Computed values

compound, symmetry, system, functional, remark, result
H₂* on Si-terminated tetragonal MoSi₂(112) precovered with 16.9 Si*/nm², -, slab area 1.24 × 10⁻¹⁴ cm² per cell, rev-vdW-DF2, the surface itself rearranges; the layer rearranges into a lower form than its reference; the layer has a lower arrangement that the search missed, H-H bond length within the adsorbate 0.75 Å
amorphous MgSiO3, -, "reaction Si-O + HF → Si-F + H-O of one molecule with one Si-O bond, at one 1.59 Å bond picked for a low transition state, with the attacked Si bonded to 4 O, and the leaving O to 1 Si and 2 Mg at angles of 90° and 135° to the bond", r²SCAN+rVV10, a learned potential made the glass; other bonds change too; the attacked bond doesn't fully break; counted from a lower form of the glass, zero-point correction to the reaction energy (from the free gas and the empty glass) 0.13 eV
Al(111) (A1)/RhAl(110) (CsCl prototype) heterojunction, -, "layers bottom-up, 13:7 surface cells, max. strain 1.3%, close-packed directions parallel", DFT-PBEsol, the same calculation in r2SCAN missed its lab check; an idealized interface, work of adhesion (between the lower Al and the upper RhAl) 2.86 J/m²
tungsten mononitride, "Pm-3m, #221", "H trapped at a vacancy of N, H adjacent to 4 W", DFT-r2SCAN, -, vibrational energy ħω of H in the fixed host (lowest of three modes) 102 meV; vibrational energy ħω of H in the fixed host (middle of three modes) 111 meV; vibrational energy ħω of H in the fixed host (highest of three modes) 111 meV
silicon, -, "Fe-In pair (Feᵢ–In_Si), charge +1, spin 2, about Cs symmetry, nucleus: Si with 4 Si at 2.34 to 2.40 Å and 1 Fe at 2.84 Å, 2.84 Å from the atom with the most spin, mean of 2 alike", PBEsol on HSE06 geometries, another electronic state than HSE06's; not a gapped ground state in this method, net spin on the atom (in its Voronoi cell) 0.013 electrons
"reaction in water in which H₂O₂, acting with the H₃O⁺ cation, oxidizes the In–As bond of In(OH)₂(H₂O)-AsH₂ (a molecular model of InAs)", -, "extra explicit H2O: 3, etchant: 1 M and preassociated, oxidation: multistep", ωB97M-V/SMD//B3LYP-D4, "this method missed its lab check; probably too high, as this functional overestimates saddles with a long O-O bond; includes the metal's uptake of water; the metal may hold too few waters", "Gibbs energy of the first transition state relative to the separated reactants (As-O forms, O-O breaks and 2 H transfers, 25 °C) 67.8 kJ/mol"
"SiH₂(OH)-Si(GeH₃)₃/H2O etch reaction (SiGe cluster model, Si-Si bond breaking, aqueous)", -, "adduct-free direct route in pure H₂O, 3 explicit waters in addition to the reactants", r²SCAN-D4/SMD//B3LYP-D4, "this method missed its lab check; in ωB97M-V/SMD it lies below a neighboring minimum, so is no barrier from that side", "Gibbs energy of the second transition state relative to the separated reactants (H transfer, 25 °C) 45.3 kJ/mol"
TiN(111) with a full monolayer of O at the next-layer N lattice sites and 1/3 ML H bonded to O, -, "reaction Mo(cht)(CO)3 → Mo(cht)(CO)2* + CO (Mo(cht)(CO)3 = tricarbonyl(cycloheptatriene)molybdenum), 0.93 nm² supercell, gas pressure 10 Pa", transition-state theory on r²SCAN+rVV10, not checked against measurements, Arrhenius activation energy of desorption of the gaseous product (250 °C) 0.23 eV; log10 of the prefactor of desorption of the gaseous product in s⁻¹ (250 °C) 14.5; log10 of the rate constant of desorption of the gaseous product in s⁻¹ (250 °C) 12.4
NaAuSn, "Pnma, #62", "r²SCAN geometry, b < a < c setting", LAK + Boltzmann transport with a constant mean free path, the same calculation in r2SCAN missed its lab check, ordinary weak-field Hall coefficient at 295 K (negative if electron-like) (field along a) 1.83 ×10⁻¹⁰ m³/C; ordinary weak-field Hall coefficient at 295 K (negative if electron-like) (field along b) -4.43 ×10⁻¹⁰ m³/C; ordinary weak-field Hall coefficient at 295 K (negative if electron-like) (field along c) -4.38 ×10⁻¹⁰ m³/C; ordinary weak-field Hall coefficient at 295 K (negative if electron-like) (averaged over directions) -2.33 ×10⁻¹⁰ m³/C
aqueous [SiO2(OH)2]²⁻, -, "tetrahedral, singlet", ωB97M-V/SMD//B3LYP-D4 with no outer waters, -, HOMO energy -8.659 eV; LUMO energy (may be a diffuse state) 0.927 eV; continuum solvation energy -1032.9 kJ/mol; dipole moment (about the center of mass) 7.81 D
LaRhIn₅, "P4/mmm, #123", cell and coordinates from the r²SCAN meta-GGA, r²SCAN with spin–orbit coupling + Boltzmann transport with a constant mean free path, not checked against measurements, "transverse orbital magnetoresistance Δρ/ρ (averaged over three axes, with field times mean free path at 100 T nm) 2.3 %; transverse orbital magnetoresistance Δρ/ρ (averaged over three axes, with field times mean free path at 1000 T nm) 44 %; longitudinal orbital magnetoresistance Δρ/ρ (averaged over three axes, with field times mean free path at 100 T nm) 0.71 %; longitudinal orbital magnetoresistance Δρ/ρ (averaged over three axes, with field times mean free path at 1000 T nm) 11 %"
the reaction SiFI* → SiF* + I* on Si-terminated C54-TiSi2(111), -, -, rev-vdW-DF2, not checked against measurements, reaction energy (each species adsorbed separately) -0.06 eV
wurtzite GaN with 50% Sc on the cation sublattice, -, "no applied stress, one SQS realization with cell contents Ga₂₄Sc₂₄N₄₈", DFT-PBEsol, not checked against measurements, electromechanical coupling kt² 27.0 %
amorphous Ga-Zn oxide (Ga:Zn = 1:1), -, "O atom (neighbours Ga at 1.86 Å (which has 4 O), Ga at 1.89 Å (4 O), Zn at 1.96 Å (4 O); 3.16 Å from the defect) at an O vacancy (charge +2; the missing O was bonded to 2 Ga and 1 Zn; nearest metals Zn at 2.7 Å, Ga at 2.7 Å, Ga at 3.1 Å, Zn at 3.7 Å and Ga at 3.8 Å)", DFT-r2SCAN, "not checked against measurements; a learned potential made the glass; without the cell's charged background, about 0.2 eV higher per unit of positive charge; with the core hole its sign may differ", initial-state O 1s binding-energy shift (relative to its element's mean in the defect-free film) 0.66 eV; initial-state O 1s binding-energy shift (relative to the same atom without the defect) 0.27 eV
Rb3Au7, Cmmm, "r2SCAN structure, axes a < c < b", DFT-r2SCAN, -, ballistic conductance per area (across the (001) plane) 0.307 ×10¹⁵ S/m²; ballistic conductance per area (across the (100) plane) 0.133 ×10¹⁵ S/m²; ballistic conductance per area (across the (010) plane) 0.168 ×10¹⁵ S/m²; ballistic conductance per area (across the (110) plane) 0.149 ×10¹⁵ S/m²; ballistic conductance per area (across the (101) plane) 0.231 ×10¹⁵ S/m²; ballistic conductance per area (across the (011) plane) 0.278 ×10¹⁵ S/m²
OH-terminated α-cristobalite SiO₂(101) with 4.9 single Si-OH groups per nm², -, "band of the bend of OH bonded to Hf and Zr (the higher in wavenumber of 2 such; one mode per cell) at the reacting site after the step Hf-O-H* + ZrCl4 → Hf-O-ZrCl3* + HCl (earlier: HfCl4 binds at O-H and loses Cl as HCl, then H2O replaces the grafted group's Cl with OH, releasing HCl (three times)), computational cell 1.6 nm² in area", rev-vdW-DF2, such values missed their lab check in r2SCAN+rVV10; the product may have lower forms, harmonic wavenumber 759 cm-1
the gas-phase dissociation SiCl2(OMe) → SiCl(OMe) + Cl, -, -, PBE0-D3(BJ)//ωB97X-D3(BJ), not checked against measurements, bond dissociation energy at 0 K 2.85 eV
melt-quenched amorphous InGaZnO₄ (quench rate 3 K/ps), -, "O atom (bonded to 2 In and 1 Zn; 2.77 Å from the defect) at an O vacancy (charge +2; the missing O was bonded to 2 In and 1 Ga; nearest metals In at 2.5 Å, In at 2.6 Å, Ga at 2.6 Å, Ga at 3.2 Å and Zn at 3.2 Å)", DFT-r2SCAN, such values missed their lab check; a learned potential made the glass, quadrupole coupling C_Q of ¹⁷O 5.04 MHz; field-gradient asymmetry η 0.48
"metal-insulator-metal stack (monoclinic HfO₂(001), Ti₃AlC(001) electrodes)", -, O atom (bonded to 1 Ti at 1.90 Å and 2 Hf at 2.02 to 2.04 Å; 1.8 Å into the monoclinic HfO2(001) from the electrode's outer plane) in a stack, PBEsol ΔSCF on r²SCAN geometries, atoms' shifts narrowly missed their lab check; one small model of the interface; the stack's own moments are left out; the shift's zero is unsure by a few tenths of an eV, core-level O 1s binding-energy shift (relative to the mean line 3 to 5.5 Å from the metal in the monoclinic HfO2(001)) -0.65 eV; initial-state part of the O 1s shift (relative to the mean line 3 to 5.5 Å from the metal in the monoclinic HfO2(001)) -0.32 eV; final-state (screening) part of the O 1s shift (relative to the mean line 3 to 5.5 Å from the metal in the monoclinic HfO2(001)) -0.33 eV
amorphous oxide of In and Zn in the atomic ratio 2:1, -, "In atom (bonded to 6 O; 3.68 Å from the defect) at an O vacancy (charge +2; the missing O was bonded to 3 In; nearest metals In at 2.2 Å, In at 2.4 Å, In at 2.6 Å, In at 3.2 Å and Zn at 3.3 Å)", DFT-r2SCAN, "such values missed their lab check, which had only other elements; a learned potential made the glass", quadrupole coupling C_Q of ¹¹⁵In -179 MHz; field-gradient asymmetry η 0.49
gas-phase reaction InCl2(NiPr2) → InCl2(NHiPr) + propene, -, -, transition-state theory on r²SCAN-D4//PBE0-D3(BJ), not checked against measurements, log10 of the high-pressure rate constant in s⁻¹ (200 °C) -12.6; log10 of the high-pressure rate constant in s⁻¹ (300 °C) -8.0; log10 of the high-pressure rate constant in s⁻¹ (400 °C) -4.8
amorphous oxide of In and Ga in the atomic ratio 3:1, -, "O atom (bonded to 3 In; 3.64 Å from the defect) at an O vacancy (charge 0; the missing O was bonded to 3 In and 1 Ga; nearest metals In at 1.9 Å, In at 2.2 Å, In at 2.5 Å, Ga at 3.1 Å and Ga at 3.5 Å)", HSE06 on r²SCAN geometries, such values missed their lab check; a learned potential made the glass; it may ionize in a larger cell; includes a lasting rearrangement of the glass, quadrupole coupling C_Q of ¹⁷O 4.42 MHz
reaction SiHN(C(CH3)(NCH(CH3)2))(CH(CH3)2)* → iPr-amd* + SiH* on Ni/Si-terminated NiSi(010) (axes b < a < c), -, "iPr-amd: N,N'-diisopropylacetamidinate", RPBE//rev-vdW-DF2, -, activation barrier from the adsorbed reactant 0.09 eV
gas-phase reaction C6H5NH2 + SiH(OSiH3)3 → H2 + Si(OSiH3)3(NHC6H5), -, second reactant: a molecular model of a hydride; surface modeled: silica, PBE0-D3(BJ)//ωB97X-D3(BJ), not checked against measurements, "activation enthalpy at 298 K (from separated reactants, singlet path) 128.5 kJ/mol"
InP, F-43m, "N on P's site at the antiphase boundary on (110), after sliding sideways from the ideal structure, charge 0", DFT-r2SCAN, -, Bader charge of N (on the site nearest the fault plane) -1.62 e; distance from N to its nearest atom (on the site nearest the fault plane) 1.786 Å; Bader charge of N (far from the fault) -1.45 e; distance from N to its nearest atom (far from the fault) 2.24 Å; relaxation volume (far from the fault) -24.5 Å³
the intermediate in the aqueous cleavage of the Si-O bond of Si(CH3)(OH)2-OSiH3 (a cluster model of a low-k organosilicate) by HCl, -, "3 further explicit waters, etchant at 1 mol/L, its parts already together, associative path; at this point: adduct", ωB97M-V/SMD//B3LYP-D4, -, Si-O Wiberg bond order (bond to the leaving group) 0.36; intrinsic atomic orbital charge on the central Si 1.67 e; intrinsic atomic orbital charge on the leaving O -0.85 e; Si-Cl Wiberg bond order (new bond) 0.56
beta-gallium oxide, "C2/m, #12", Mn in an interstitial position, DFT-HSE06, a lower state may be missing; less sure for a partly filled d or f shell; the host's gap may be too narrow; this method missed its lab check, transition level above valence band (+4/+2) 1.47 eV; transition level below conduction band (+4/+2) 2.75 eV; transition level above valence band (+2/+1) 4.06 eV; transition level below conduction band (+2/+1) 0.17 eV
two-atom system of uncharged Br and Lu in free space, -, "lowest state identified, atoms colliding head-on, vs. initial relative kinetic energy", scalar-relativistic PBE0, not checked against measurements, distance of closest approach (at 1 eV) 1.868 Å; distance of closest approach (at 3 eV) 1.806 Å; distance of closest approach (at 10 eV) 1.658 Å; distance of closest approach (at 30 eV) 1.444 Å; distance of closest approach (at 100 eV) 1.159 Å; distance of closest approach (at 300 eV) 0.911 Å
gas-phase reaction Ni(acac)2 + HF → NiF(acac) + Hacac, -, acac: acetylacetonato, ωB97M(2)//PBE0-D3(BJ), not checked against measurements; the saddle lies below the separated products; a ground state's spin is unsure; the products need a change of spin; the barrier from the reactants' complex may be much higher, "activation enthalpy at 298 K (one step, from separated reactants) 62.9 kJ/mol"
Ta solute atom at the [1-10]-axis Σ11 symmetric tilt CSL boundary on the (113) plane of fcc Rh, -, one impurity atom per 0.84 nm², DFT-r2SCAN, only its sign was checked against measurements, Rice-Wang change in the work of separation per solute atom (negative if embrittling) (solute at its most stable site on either fracture surface) -0.05 eV; change in the work of separation per area (solute at its most stable site on either fracture surface) -0.01 J/m²
single adatom of Ru on Cu(100) with one quarter of its top-layer sites taken by Co, -, -, r²SCAN+rVV10, this method missed its lab check on metal adatoms; the added element's arrangement is assumed, adsorption energy from the free atom (negative if bound) -4.323 eV
amorphous In2O3, -, "O atom (bonded to 3 In; to 4 In without the defect; 1.65 Å from the defect) at interstitial H (charge -1; as a hydroxyl; nearest metals In at 2.3 Å, In at 2.6 Å, In at 2.7 Å, In at 2.8 Å and In at 3.0 Å)", HSE06 on r²SCAN geometries, "such values missed their lab check; a learned potential made the glass; it may ionize in a larger cell; metals trap two of the electrons, and in HSE06 such forms are almost never as stable as charge +1; includes a lasting rearrangement of the glass", quadrupole coupling C_Q of ¹⁷O 2.45 MHz